Simulation summary

DFT-r2SCAN gives S at the Σ7 (111) twist grain boundary in fcc Cu (substituting for Cu, 0.86 solute atoms per nm²) (remark: the solute changed the boundary's structure) a minimum S-Cu internuclear distance of 2.34 Å, a Bader-analysis charge state of the sulfur solute (negative = electrons gained) of -0.76 e and a normal expansion relative to the clean grain boundary of 0.01 Å.